Computed values

Compound & Case & Theory & Remark & Electron injection barrier shift (positive = EWF increase) [eV] \\
\hline
Al_Ti substitution in the TiN(001)/amorphous HfO$_2$/TiN(001) sandwich & in the electrode's outer plane at interface 1, at a site bonded to 5 N + 1 O, 8.6×10¹³ per cm² & DFT (r2SCAN) & one site in one model; only its sign was checked against measurements & -0.03 \\
an O vacancy in a stack of orthorhombic Hf0.5Zr0.5O2 between TiN(111) electrodes & 1.1 Å from the electrode's outer plane at interface 1, at a site bonded to 3 Ti + 1 Zr, 6.3×10¹³ per cm² & DFT-PBEsol & one site in one model; the oxide holds a little charge at the Fermi level; only its sign was checked against measurements & -0.02 \\